| crystal | space group | theory | formation energy from the elements [eV per atom] |
|---|---|---|---|
| AcTaO$_4$ | #15 | r2SCAN | -3.51 |
| Lu$_2$Te$_3$ (lutetium sesquitelluride) | #166 | HSE06+D3 | -1.48 |